Computed values

We ran r2SCAN+rVV10 on the reaction P=O + H2 → P(H)-OH of one molecule with one P=O bond in BPSG with an atomic ratio B:P:Si = 3:2:14 (modeled as Si₂₈B₆P₄O₇₅) (at one 1.46 Å bond picked for a low transition state, with the attacked P bonded to O at 1.46, O at 1.56, O at 1.57 and O at 1.58 Å, and the double bond's O to 1 P, in the product) (remark: the glass is a bond-switching model) and found that its attacked-P Bader charge is 3.57 e, its q_Bader(double-bond O) is -1.44 e, its Bader charge of the molecule-derived attacking H is -0.56 e and its Bader charge on the transferred H atom is 0.70 e.
We ran ωB97M-V/C-PCM//B3LYP-D4 on H₃O⁺-mediated In–O bond hydrolysis in InCl₂(H₂O)–OIn(OH)₂(H₂O) (In₂O₃ cluster model) in aqueous solution (3 additional explicit water molecules, 1 M etchant, hydrolysis) (remark: this method missed its lab check; the metal has fewer neighbors than in many solids, so may react far more easily than its film; the metal may hold too few waters; ωB97M-V's barriers on metals are below measured ones; forms with a further bridge, which can be much lower, were left out) and found that its free energy of activation ΔG_act (25 °C, max. rise from reactants or any prior minimum) is 58.4 kJ mol⁻¹ and its log10 of the reaction rate per bond in 1/s from the Eyring equation at 25 °C with 1 M etchant is 2.6.